First-principles data

According to r2SCAN+rVV10, the reaction SnCl2(g) + H* → SnHCl2* (insertion in a surface bond) at a surface Si atom on H-passivated Si(111) (1.15 nm² surface cell) has a ZPE(TS) − ZPE(adsorbed reactants) of -0.04 eV, a ΔZPE‡ relative to the separated reactants of -0.04 eV, a ZPE correction to E_ads (before reaction) of -0.01 eV and a ΔZPE_rxn (separated reactants → product) of 0.00 eV.
According to HSE06 ΔSCF on r2SCAN+rVV10 geometries, a surface F atom (bonded to C of the adsorbate; 0.3 Å above the adsorbate-free surface's top heavy atom) beside reacted CF2 (turned into CF3 (with F from the slab, on Si)) on fluorine-terminated (101) surface of α-cristobalite SiO2 with 4.9 F atoms/nm² (adsorption density 0.61 nm⁻²) (remark: its lab check passed, but had no case like this; other products may be lower) has a BE(F 1s) relative to E_vac of the surface prior to adsorption (single-line experimental calibration) of 693.64 eV.